Calculated properties

Compound; Symmetry; Case; Method; Remark; Result; experimental value
CdNaPS4; I-4; -; r2SCAN; -; electron band mass 0.44 mₑ; -
VPO5; P4/nmm; started as P4/n; LDA; doubtful: it includes the strain energy of another functional's geometry; relative energy vs. the P4/nmm polymorph 0.02 meV atom⁻¹; -
InGa3As2Bi2; Pmm2; -; PET-OMat-S (machine-learned potential); -; "VRH shear modulus G 22.46 GPa; Young's modulus E in the Hill approximation 57.03 GPa; Poisson's ratio νH in the Hill approximation 0.270; polycrystalline longitudinal sound velocity 3.399 km/s; speed of sound (shear waves, polycrystal) 1.909 km/s; Debye temperature ΘD from the average sound velocity 203.4 K"; -
Ni2Ru4Lu5Y; I4/mmm; at 3 GPa; HSE06; -; mean atomic volume 18.0 Å3/atom; -
SnW2Hf; P2_1/m; -; PBEsol; -; mean atomic volume 18.3 Å3/atom; -
FeV3Sc2; P6_3/mmc; -; r2SCAN; without LO-TO splitting; highest phonon wavenumber at q = 0 (without LO–TO splitting) 283 cm^-1; -
AgAuS2; C2/m; +1.5% biaxial strain in the (010) plane; r2SCAN+D3(BJ); -; "reflectance (589 nm) 41.93 %; refractive index n (λ = 589 nm) 2.998; 589 nm extinction coefficient 2.160; refractive index n (λ = 193 nm) 1.893; 193 nm extinction coefficient 2.063"; -
Pb4SSe2Te; R3m; -; r2SCAN+rVV10+SOC; doubtful: the gap is so narrow that the bands may be crossed or inverted; calculated minimum direct energy gap 0.143 eV; -
AlBN2; R3m; on the lattice of GaBN2; PBEsol; without LO-TO splitting; highest phonon wavenumber at q = 0 (without LO–TO splitting) 972 cm^-1; -
Hf7Mn2; C2/m; -; PBEsol; -; density of states N(E) averaged over approximately EF ± 0.2 eV 0.777 states/eV per atom; -
SnHf4S9Se; P3m1; -; SevenNet-l3i5+D3(BJ) (machine-learned potential); -; wavenumber of the lowest-lying optical phonon at the Brillouin zone centre (negative if imaginary) 15.56 cm^-1; -
FeSrN2; Cmce; +1.5% biaxial strain in the (100) plane; mBEEF; -; calculated E_gap 0.00 eV; -
ZnCd2S2Se; P3m1; at 6 GPa; PBEsol; -; electron band mass 0.11 mₑ; -
Mo3NbSe6Te2; P3m1; +0.8% biaxial strain in the (0001) plane; HSE06+D3(BJ); -; calculated E_gap 0.00 eV; -
LiCsTeBr4Cl2; C2; at 4 GPa; TASK; doubtful; hole conductivity effective mass (directional harmonic mean) 3.070 mₑ; -
Pd2Co3Fe3; P4mm; -; EAM (force field); -; wavenumber of the lowest-lying optical phonon at the Brillouin zone centre (negative if imaginary) 85.77 cm^-1; -
OsCoBa2O6; Fm-3m; -; PBEsol; "not the ground state; without LO-TO splitting"; highest phonon wavenumber at q = 0 (without LO–TO splitting) 663 cm^-1; -
GaSiO3; P-31m; +0.75% shear strain between [1-100] and [0001]; HLE17; -; hole conductivity effective mass (directional harmonic mean) 0.662 mₑ; -
Cu6Co3TiZr2; Cmcm; -; HSE06; doubtful: it includes the strain energy of another functional's geometry; formation enthalpy 0.03 eV atom⁻¹; -
Al2GaZr; P4/mmm; -; r2SCAN; -; "density of states N(E) averaged over approximately EF ± 0.2 eV 0.437 states/eV per atom; mean magnitude of the group velocity on the Fermi surface 7.184 10⁵ m/s; VRH shear modulus G 59.95 GPa; Young's modulus E in the Hill approximation 151.6 GPa; second-order elastic constant C11 183.6 GPa; second-order elastic constant C12 83.87 GPa"; -
Ga3Al5P7As; R3m; -1.5% biaxial strain in the (0001) plane; MACE-MPA-0 (machine-learned potential); -; "strain energy 5.606 meV atom⁻¹; average in-plane stress (tensile positive) -2.870 GPa"; -
Y3TiO6; R3; -; PBEsol; -; mean atomic volume 13.1 Å3/atom; -
Na2AlBO4; I-4; -; HSE06; -; mean atomic volume 10.3 Å3/atom; -
dhcp Co; P6_3/mmc; spins ferromagnetic; rMS-RPBEl; -; "density of states N(E) averaged over approximately EF ± 0.4 eV 0.803 states/eV per atom; spin polarisation near the Fermi level -64.03 %; largest on-site spin moment 1.763 Bohr magnetons"; Co (phase not stated): ordered moment 1.71 μB (for Co, net of 3d and 4s parts, neutron diffraction)